Calculated properties

LAK on r2SCAN geometries predicts that an In atom (neighbours O at 2.10, 2.16, 2.18, 2.19, 2.20 and 2.34 Å; nearest metal Zn at 3.11 Å; 3.91 Å from the defect) at interstitial H (charge 0; as H on metal; nearest metals Zn at 1.7 Å, In at 1.8 Å, Zn at 2.7 Å, Ga at 3.3 Å and In at 3.4 Å) in amorphous In-Ga-Zn oxide (In:Ga:Zn = 1:1:2) (remark: a learned potential made the glass; the structure isn't a minimum in HSE06; the isotropic part lacks core polarization; this form is never the stable one in HSE06) has a ¹¹⁵In Fermi contact hyperfine coupling of -112 MHz, a principal hyperfine parameter A<sub>ii</sub> of ¹¹⁵In (smallest in magnitude) of -110 MHz, an intermediate-magnitude principal value of the ¹¹⁵In hyperfine tensor of -112 MHz and a ¹¹⁵In hyperfine interaction along the principal axis of strongest coupling of -114 MHz.
DFT-r2SCAN predicts that an In atom (neighbours O at 2.13, 2.17, 2.20 and 2.32 Å; nearest metal Zn at 2.97 Å; 2.26 Å from the defect) with the most spin in its sphere at an O vacancy (charge +1; the missing O was bonded to 2 In, 1 Ga and 1 Zn; nearest metals Zn at 2.2 Å, In at 2.3 Å, In at 2.3 Å, Ga at 2.5 Å and Zn at 3.3 Å) in non-crystalline InGaZnO<sub>4</sub> (remark: not checked against measurements; a learned potential made the glass; the structure isn't a minimum in HSE06; it may ionize in a larger cell; this method's Ga and In couplings were 30 to 70% too small in two measured radicals; the isotropic part lacks core polarization; this form is never the stable one in HSE06) has a ¹¹⁵In Fermi contact hyperfine coupling of 4638 MHz, a principal hyperfine parameter A<sub>ii</sub> of ¹¹⁵In (smallest in magnitude) of 4562 MHz, an intermediate-magnitude principal value of the ¹¹⁵In hyperfine tensor of 4565 MHz and a ¹¹⁵In hyperfine interaction along the principal axis of strongest coupling of 4787 MHz.
HSE06 on r2SCAN geometries predicts that an In atom (neighbours O at 2.09, 2.10, 2.13, 2.26 and 2.27 Å; nearest metal In at 3.23 Å; 2.27 Å from the defect) at an O vacancy (charge +1; the missing O was bonded to 3 In; nearest metals In at 2.0 Å, In at 2.2 Å, In at 2.3 Å, In at 3.1 Å and In at 3.6 Å) in amorphous In-Ga-Zn-O (In:Ga:Zn = 10:1:1) (remark: not checked against measurements; a learned potential made the glass; it may ionize in a larger cell; this method's Ga and In couplings were 30 to 70% too small in two measured radicals; the isotropic part lacks core polarization; this form is never the stable one in HSE06) has a ¹¹⁵In Fermi contact hyperfine coupling of 319 MHz, a principal hyperfine parameter A<sub>ii</sub> of ¹¹⁵In (smallest in magnitude) of 304 MHz, an intermediate-magnitude principal value of the ¹¹⁵In hyperfine tensor of 305 MHz and a ¹¹⁵In hyperfine interaction along the principal axis of strongest coupling of 347 MHz.
HSE06 on r2SCAN geometries predicts that an In atom (neighbours O at 2.10, 2.11, 2.12, 2.16 and 2.21 Å; nearest metal Zn at 2.92 Å; 2.45 Å from the defect) at an O vacancy (charge +1; the missing O was bonded to 1 In, 2 Ga and 1 Zn; nearest metals Ga at 1.8 Å, Zn at 2.3 Å, Ga at 2.4 Å, In at 2.5 Å and Ga at 3.6 Å) in amorphous In-Ga-Zn-O (In:Ga:Zn = 1:2:1) (remark: not checked against measurements; a learned potential made the glass; this method's Ga and In couplings were 30 to 70% too small in two measured radicals; the isotropic part lacks core polarization; this form is never the stable one in HSE06) has a ¹¹⁵In Fermi contact hyperfine coupling of 90.0 MHz, a principal hyperfine parameter A<sub>ii</sub> of ¹¹⁵In (smallest in magnitude) of 83.0 MHz, an intermediate-magnitude principal value of the ¹¹⁵In hyperfine tensor of 84.0 MHz and a ¹¹⁵In hyperfine interaction along the principal axis of strongest coupling of 104 MHz.
HSE06 on r2SCAN geometries predicts that an In atom (neighbours O at 2.12, 2.20, 2.22, 2.25, 2.28 and 2.33 Å; nearest metal Zn at 3.15 Å; 4.9 Å from the defect) at an O vacancy (charge +1; the missing O was bonded to 2 In and 2 Ga; nearest metals In at 2.0 Å, In at 2.4 Å, Ga at 2.4 Å, Ga at 2.7 Å and Zn at 3.1 Å) in amorphous In-Ga-Zn-O (In:Ga:Zn = 2:3:1) (remark: not checked against measurements; a learned potential made the glass; it may ionize in a larger cell; this method's Ga and In couplings were 30 to 70% too small in two measured radicals; the isotropic part lacks core polarization; this form is never the stable one in HSE06) has a ¹¹⁵In Fermi contact hyperfine coupling of 131 MHz, a principal hyperfine parameter A<sub>ii</sub> of ¹¹⁵In (smallest in magnitude) of 129 MHz, an intermediate-magnitude principal value of the ¹¹⁵In hyperfine tensor of 129 MHz and a ¹¹⁵In hyperfine interaction along the principal axis of strongest coupling of 133 MHz.
HSE06 on r2SCAN geometries predicts that an In atom (neighbours O at 2.08, 2.10, 2.11, 2.23, 2.24 and 2.33 Å; nearest metal Ga at 2.96 Å; 3.99 Å from the defect) at an O vacancy holding one H (charge 0; as H on metal; the missing O was bonded to 3 Ga; nearest metals Ga at 1.6 Å, Ga at 1.9 Å, Ga at 2.3 Å, Ga at 3.4 Å and Ga at 3.6 Å) in amorphous In-Ga oxide (In:Ga = 1:5) (remark: not checked against measurements; a learned potential made the glass; this method's Ga and In couplings were 30 to 70% too small in two measured radicals; the isotropic part lacks core polarization; this form is never the stable one in HSE06) has a ¹¹⁵In Fermi contact hyperfine coupling of 26.9 MHz, a principal hyperfine parameter A<sub>ii</sub> of ¹¹⁵In (smallest in magnitude) of 26.4 MHz, an intermediate-magnitude principal value of the ¹¹⁵In hyperfine tensor of 26.7 MHz and a ¹¹⁵In hyperfine interaction along the principal axis of strongest coupling of 27.5 MHz.
LAK on r2SCAN geometries gives an In atom (neighbours O at 2.07, 2.07, 2.16, 2.22 and 2.35 Å; nearest metal Zn at 3.16 Å; 4.99 Å from the defect) at an O vacancy (charge +1; the missing O was bonded to 2 In and 2 Zn; nearest metals Zn at 1.8 Å, In at 2.1 Å, Zn at 2.2 Å, In at 2.9 Å and Zn at 3.0 Å) in a-InZnO (In:Zn = 1:3) (remark: not checked against measurements; a learned potential made the glass; it may ionize in a larger cell; the isotropic part lacks core polarization; this form is never the stable one in HSE06) a ¹¹⁵In Fermi contact hyperfine coupling of 28.0 MHz, a principal hyperfine parameter A<sub>ii</sub> of ¹¹⁵In (smallest in magnitude) of 25.5 MHz, an intermediate-magnitude principal value of the ¹¹⁵In hyperfine tensor of 25.8 MHz and a ¹¹⁵In hyperfine interaction along the principal axis of strongest coupling of 32.6 MHz.
LAK on r2SCAN geometries gives an In atom (neighbours O at 2.06, 2.11, 2.19 and 2.19 Å; nearest metal Zn at 2.68 Å; 2.32 Å from the defect) with the most spin in its sphere at an O vacancy (charge +1; the missing O was bonded to 2 In and 2 Zn; nearest metals Zn at 2.0 Å, In at 2.3 Å, Zn at 2.5 Å, In at 2.9 Å and Zn at 3.3 Å) in a-InZnO (In:Zn = 1:5) (remark: not checked against measurements; a learned potential made the glass; it may ionize in a larger cell; the isotropic part lacks core polarization; this form is never the stable one in HSE06) a ¹¹⁵In Fermi contact hyperfine coupling of 2026 MHz, a principal hyperfine parameter A<sub>ii</sub> of ¹¹⁵In (smallest in magnitude) of 1984 MHz, an intermediate-magnitude principal value of the ¹¹⁵In hyperfine tensor of 1990 MHz and a ¹¹⁵In hyperfine interaction along the principal axis of strongest coupling of 2104 MHz.